compound, system, functional, remark, result
asymmetric Σ3 [1-10] tilt grain boundary with (110)/(114) boundary planes in fcc Ir, -, LAK + Landauer transport, the same calculation in r2SCAN missed its lab check, Sharvin-corrected specific resistance 0.394 fΩ m²; average probability that an electron coming from the (110) grain is reflected 43.6 %; average probability that an electron coming from the (114) grain is reflected 44.5 %; G/A (Landauer) 1.118 ×10¹⁵ S/m²
Al substituting for Ru at the asymmetric 35.4° grain boundary (1 -4 1)/(-11 -4 5) (Σ27) in CsCl-type RuAl, "lowest arrangement found, 3.53 antisite atoms per nm²", PBEsol + Landauer transport, the same calculation in r2SCAN missed its lab check on pure metals' clean boundaries, Sharvin-corrected specific resistance 1.68 fΩ m²; average probability that an electron coming from the (1 -4 1) grain is reflected 68.8 %; average probability that an electron coming from the (-11 -4 5) grain is reflected 69.7 %; G/A (Landauer) 0.4115 ×10¹⁵ S/m²
the (20-25) twin boundary in WC-type WC, -, PBEsol + spin-orbit coupling + Landauer transport, the same calculation in r2SCAN missed its lab check on pure metals' clean boundaries; a lower structure may exist, Sharvin-corrected specific resistance 13.7 fΩ m²; average probability of electron reflection 77.7 %; G/A (Landauer) 0.05660 ×10¹⁵ S/m²
(21-34) twinning boundary in Re (hcp), -, PBEsol + Landauer transport, the same calculation in r2SCAN missed its lab check, Sharvin-corrected specific resistance 1.06 fΩ m²; average probability of electron reflection 58.0 %; G/A (Landauer) 0.5480 ×10¹⁵ S/m²